Calculated properties

r2SCAN+rVV10 predicts that RuCp2 adsorbed on Si(100)-(2×1), with one H on each dimer atom (0.85 intact molecules per nm²) has a shortest nonbonded distance from adsorbate Ru to surface H of 3.24 Å.